Simulation summary

Within r2SCAN+rVV10, initially bare Au(100), after adsorbing 11.9 Br per nm² (1.34 nm² cell) (remark: a rebuilt layer, which a real surface needn't reach; from a provisional projection) is found to have an average ICOHP of the intact Au–Au back bonds before surface modification, for a lifted surface Au that binds 2 added Br of -0.83 eV and a post-modification mean ICOHP of intact back-bonds to Au, for lifted surface Au bonded to 2 added Br of -0.53 eV.